DFT results

When a (100) TiO2/SnO2 SL (anatase) (3 and 1 cation planes in turn, stress-free, space group Pmma, the ideal anatase cell's axes) is calculated with GGA-PBEsol (remark: the same calculation in r2SCAN+rVV10 missed its lab check), the soft-mode frequency along a is 123 cm-1, the soft-mode frequency along b is 43 cm-1, the soft-mode frequency along c is 298 cm-1, the soft-mode share of the ionic permittivity along a is 0.55, the soft-mode share of the ionic permittivity along b is 0.20 and the soft-mode share of the ionic permittivity along c is 0.47.
We ran r2SCAN+rVV10 on perovskite SrZrO3 with 2 In for Zr and 1 O vacancy in 8 formula units (lowest arrangement found, stress-free, space group Pm, pseudocubic axes a ≤ b ≤ c) (remark: this method missed its lab check) and found that its soft-mode frequency along a is 107 cm-1, its soft-mode frequency along b is 222 cm-1, its soft-mode frequency along c is 232 cm-1, its soft-mode share of the ionic permittivity along a is 0.18, its soft-mode share of the ionic permittivity along b is 0.32 and its soft-mode share of the ionic permittivity along c is 0.15.
When perovskite SrZrO3 with 1 Al for Zr and 1 Ta for Zr in 8 formula units (lowest arrangement found, stress-free, space group P-1, pseudocubic axes a ≤ b ≤ c) is calculated with LDA (remark: the same calculation in r2SCAN+rVV10 missed its lab check), the soft-mode frequency along a is 58 cm-1, the soft-mode frequency along b is 58 cm-1, the soft-mode frequency along c is 58 cm-1, the soft-mode share of the ionic permittivity along a is 0.22, the soft-mode share of the ionic permittivity along b is 0.45 and the soft-mode share of the ionic permittivity along c is 0.25.
We ran LDA on perovskite-phase SrZrO3 with 2 yttrium substituted for strontium and 1 strontium vacancy for every 8 formula units (lowest-energy configuration found, zero stress, space group Pm, pseudocubic axes with a ≤ b ≤ c) (remark: the same calculation in r2SCAN+rVV10 missed its lab check) and found that its soft-mode frequency along a is 87 cm-1, its soft-mode frequency along b is 120 cm-1, its soft-mode frequency along c is 241 cm-1, its soft-mode share of the ionic permittivity along a is 0.21, its soft-mode share of the ionic permittivity along b is 0.11 and its soft-mode share of the ionic permittivity along c is 0.13.
When perovskite-type BaTiO3 in which lanthanum replaces 3 of the barium atoms and aluminum replaces 3 of the titanium atoms in 8 formula units (Cm structure, one quasi-random supercell, no external stress, pseudo-cubic axes a, b, c from shortest to longest) is calculated with r2SCAN+rVV10 (remark: this method missed its lab check; the cell is polar, so this may be a frozen ferroelectric's response), the soft-mode frequency along a is 135 cm-1, the soft-mode frequency along b is 62 cm-1, the soft-mode frequency along c is 62 cm-1, the soft-mode share of the ionic permittivity along a is 0.24, the soft-mode share of the ionic permittivity along b is 0.46 and the soft-mode share of the ionic permittivity along c is 0.46.
When perovskite BaZrO3 with 1 Zn for Zr and 2 Nb for Zr in 8 formula units (lowest arrangement found, stress-free, space group P4/m, pseudocubic axes a ≤ b ≤ c) is calculated with LDA (remark: the same calculation in r2SCAN+rVV10 missed its lab check), the soft-mode frequency along a is 114 cm-1, the soft-mode frequency along b is 74 cm-1, the soft-mode frequency along c is 74 cm-1, the soft-mode share of the ionic permittivity along a is 0.36, the soft-mode share of the ionic permittivity along b is 0.21 and the soft-mode share of the ionic permittivity along c is 0.21.
When the 8-formula-unit perovskite CaTiO3 cell containing 1 Zn and 2 Ta in place of Ti atoms (most favorable arrangement found, cell and ions relaxed, space group P1, referred to pseudo-cubic axes a ≤ b ≤ c) is calculated with LDA (remark: the same calculation in r2SCAN+rVV10 missed its lab check; the cell is polar, so this may be a frozen ferroelectric's response), the soft-mode frequency along a is 60 cm-1, the soft-mode frequency along b is 60 cm-1, the soft-mode frequency along c is 178 cm-1, the soft-mode share of the ionic permittivity along a is 0.19, the soft-mode share of the ionic permittivity along b is 0.43 and the soft-mode share of the ionic permittivity along c is 0.16.
When a perovskite BaZrO3 supercell of 8 formula units with 1 Zr replaced by In and 1 H added interstitially (lowest-energy configuration found, zero stress, space group Pm, pseudocubic axes with a ≤ b ≤ c) is calculated with LDA (remark: the same calculation in r2SCAN+rVV10 missed its lab check), the soft-mode frequency along a is 114 cm-1, the soft-mode frequency along b is 107 cm-1, the soft-mode frequency along c is 132 cm-1, the soft-mode share of the ionic permittivity along a is 0.24, the soft-mode share of the ionic permittivity along b is 0.25 and the soft-mode share of the ionic permittivity along c is 0.14.
We ran LDA on perovskite BaTiO3 with 2 Nd for Ba and 1 Ba vacancy in 8 formula units (lowest arrangement found, stress-free, space group P4mm, pseudocubic axes a ≤ b ≤ c) (remark: the same calculation in r2SCAN+rVV10 missed its lab check; the cell is polar, so this may be a frozen ferroelectric's response) and found that its soft-mode frequency along a is 57 cm-1, its soft-mode frequency along b is 57 cm-1, its soft-mode frequency along c is 72 cm-1, its soft-mode share of the ionic permittivity along a is 0.72, its soft-mode share of the ionic permittivity along b is 0.72 and its soft-mode share of the ionic permittivity along c is 0.27.
When CaTiO3 perovskite with combined La_Ca and K_Ca substitution (1 and 1 per 8 f.u.) (lowest arrangement found, stress-free, space group R3, pseudocubic axes a ≤ b ≤ c) is calculated with LDA (remark: the same calculation in r2SCAN+rVV10 missed its lab check; the perovskite cell's tilts and polarity may come from its cation order; the cell is polar, so this may be a frozen ferroelectric's response), the soft-mode frequency along a is 57 cm-1, the soft-mode frequency along b is 57 cm-1, the soft-mode frequency along c is 57 cm-1, the soft-mode share of the ionic permittivity along a is 0.57, the soft-mode share of the ionic permittivity along b is 0.57 and the soft-mode share of the ionic permittivity along c is 0.57.
When a cell of 16 BaO formula units in the NaCl structure with 1 Mg substituting for Ba (fully optimized at 0 GPa, space group R3m, pseudocubic axes chosen so that a ≤ b ≤ c) is calculated with GGA-PBEsol (remark: the same calculation in r2SCAN+rVV10 missed its lab check; the cell is polar, so this may be a frozen ferroelectric's response), the soft-mode frequency along a is 105 cm-1, the soft-mode frequency along b is 105 cm-1, the soft-mode frequency along c is 105 cm-1, the soft-mode share of the ionic permittivity along a is 0.20, the soft-mode share of the ionic permittivity along b is 0.20 and the soft-mode share of the ionic permittivity along c is 0.20.
When rock-salt CaO with 2 Sr for Ca in 16 formula units (one quasi-random cell, stress-free, space group Fmmm, pseudocubic axes a ≤ b ≤ c) is calculated with r2SCAN+rVV10 (remark: this method missed its lab check), the soft-mode frequency along a is 253 cm-1, the soft-mode frequency along b is 253 cm-1, the soft-mode frequency along c is 252 cm-1, the soft-mode share of the ionic permittivity along a is 0.34, the soft-mode share of the ionic permittivity along b is 0.34 and the soft-mode share of the ionic permittivity along c is 0.67.
We ran LDA on perovskite-type SrZrO3 in which tantalum replaces 1 of the zirconium atoms and nitrogen replaces 1 of the oxygen atoms in 8 formula units (most favorable arrangement found, cell and ions relaxed, space group P1, referred to pseudo-cubic axes a ≤ b ≤ c) (remark: the same calculation in r2SCAN+rVV10 missed its lab check; the cell is polar, so this may be a frozen ferroelectric's response) and found that its soft-mode frequency along a is 211 cm-1, its soft-mode frequency along b is 196 cm-1, its soft-mode frequency along c is 215 cm-1, its soft-mode share of the ionic permittivity along a is 0.20, its soft-mode share of the ionic permittivity along b is 0.08 and its soft-mode share of the ionic permittivity along c is 0.09.
When TiO2 (anatase, 16 f.u.) with Lu on 1 of the Ti sites and 1 H in interstitial positions (stress-free Pm cell, most stable ordering found, in the frame of the ideal anatase cell with a ≤ b) is calculated with r2SCAN+rVV10 (remark: this method missed its lab check), the soft-mode frequency along a is 109 cm-1, the soft-mode frequency along b is 245 cm-1, the soft-mode frequency along c is 314 cm-1, the soft-mode share of the ionic permittivity along a is 0.11, the soft-mode share of the ionic permittivity along b is 0.52 and the soft-mode share of the ionic permittivity along c is 0.12.
When a (001) TiO2/SiO2 SL (anatase) (2/1 cation-layer repeat, stress σ = 0, SG C2/c, ideal anatase axes, a ≤ b) is calculated with GGA-PBEsol (remark: the same calculation in r2SCAN+rVV10 missed its lab check), the soft-mode frequency along a is 380 cm-1, the soft-mode frequency along b is 380 cm-1, the soft-mode frequency along c is 460 cm-1, the soft-mode share of the ionic permittivity along a is 0.15, the soft-mode share of the ionic permittivity along b is 0.15 and the soft-mode share of the ionic permittivity along c is 0.80.
We ran GGA-PBEsol on (In + Cl)-doped rutile TiO2 (16-f.u. cell, 1 Ti replaced with In, 1 O replaced with Cl) (most stable ordering identified (Cm), optimized at zero stress, undistorted rutile axes labeled so that a ≤ b) (remark: the same calculation in r2SCAN+rVV10 missed its lab check; the rutile cell can't hold a distortion that may lower it; the cell is polar, so this may be a frozen ferroelectric's response; undoped rutile TiO2 comes out much too soft) and found that its soft-mode frequency along a is 96 cm-1, its soft-mode frequency along b is 96 cm-1, its soft-mode frequency along c is 43 cm-1, its soft-mode share of the ionic permittivity along a is 0.23, its soft-mode share of the ionic permittivity along b is 0.25 and its soft-mode share of the ionic permittivity along c is 0.67.
When SrHfO3 (perovskite, 8 f.u. cell, 1 Ce in place of Hf) (fully optimized at 0 GPa, space group P-1, pseudocubic axes chosen so that a ≤ b ≤ c) is calculated with r2SCAN+rVV10 (remark: this method missed its lab check), the soft-mode frequency along a is 125 cm-1, the soft-mode frequency along b is 216 cm-1, the soft-mode frequency along c is 138 cm-1, the soft-mode share of the ionic permittivity along a is 0.16, the soft-mode share of the ionic permittivity along b is 0.13 and the soft-mode share of the ionic permittivity along c is 0.11.
When the Ruddlesden–Popper (RP) compound Ba5Hf4O13 (stress-free, space group Ccce, the ideal Ruddlesden-Popper cell's axes a ≤ b) is calculated with LDA (remark: the same calculation in r2SCAN+rVV10 missed its lab check; its symmetry isn't settled), the soft-mode frequency along a is 105 cm-1, the soft-mode frequency along b is 105 cm-1, the soft-mode frequency along c is 119 cm-1, the soft-mode share of the ionic permittivity along a is 0.23, the soft-mode share of the ionic permittivity along b is 0.23 and the soft-mode share of the ionic permittivity along c is 0.32.
We ran GGA-PBEsol on rock-salt CaO with 8 Ba for Ca in 16 formula units (one quasi-random cell, stress-free, space group P1, pseudocubic axes a ≤ b ≤ c) (remark: the same calculation in r2SCAN+rVV10 missed its lab check) and found that its soft-mode frequency along a is 144 cm-1, its soft-mode frequency along b is 151 cm-1, its soft-mode frequency along c is 166 cm-1, its soft-mode share of the ionic permittivity along a is 0.10, its soft-mode share of the ionic permittivity along b is 0.13 and its soft-mode share of the ionic permittivity along c is 0.13.
When TiO2 in the rutile structure with Ti partially replaced by Bi and Ta (1 and 1, respectively, in 16 formula units) (most stable of the configurations tested, unstressed P1 structure, axes as in ideal rutile with a ≤ b) is calculated with r2SCAN+rVV10 (remark: this method missed its lab check; the rutile cell can't hold a distortion that may lower it; functionals disagree on how polar it is; the cell is polar, so this may be a frozen ferroelectric's response; undoped rutile TiO2 comes out much too soft), the soft-mode frequency along a is 29 cm-1, the soft-mode frequency along b is 29 cm-1, the soft-mode frequency along c is 43 cm-1, the soft-mode share of the ionic permittivity along a is 0.19, the soft-mode share of the ionic permittivity along b is 0.20 and the soft-mode share of the ionic permittivity along c is 0.35.
When perovskite-type BaTiO3 in which magnesium replaces 1 of the titanium atoms and lanthanum replaces 2 of the barium atoms in 8 formula units (minimum-energy configuration among those sampled, fully optimized, Cm symmetry, a ≤ b ≤ c in pseudocubic notation) is calculated with GGA-PBEsol (remark: the same calculation in r2SCAN+rVV10 missed its lab check; functionals disagree on whether it's polar; the cell is polar, so this may be a frozen ferroelectric's response), the soft-mode frequency along a is 51 cm-1, the soft-mode frequency along b is 144 cm-1, the soft-mode frequency along c is 144 cm-1, the soft-mode share of the ionic permittivity along a is 0.80, the soft-mode share of the ionic permittivity along b is 0.18 and the soft-mode share of the ionic permittivity along c is 0.18.
When perovskite-type BaTiO3 in which yttrium replaces 2 of the barium atoms and aluminum replaces 2 of the titanium atoms in 8 formula units (Cm structure, one quasi-random supercell, no external stress, pseudo-cubic axes a, b, c from shortest to longest) is calculated with r2SCAN+rVV10 (remark: this method missed its lab check; the cell is polar, so this may be a frozen ferroelectric's response), the soft-mode frequency along a is 77 cm-1, the soft-mode frequency along b is 77 cm-1, the soft-mode frequency along c is 77 cm-1, the soft-mode share of the ionic permittivity along a is 0.16, the soft-mode share of the ionic permittivity along b is 0.16 and the soft-mode share of the ionic permittivity along c is 0.31.